Computed values

We ran HSE06 on Fe substituting for In in YInO3 [P63cm] (1 in 6) and found that its substitution energy is -0.37 eV.
When Bi on the Te site (Bi_Te) (site 1 of 5) in Pb7HgTe8 [Pmmm, no. 47] (1 in 16) is calculated with r2SCAN, the substitution energy is 1.65 eV.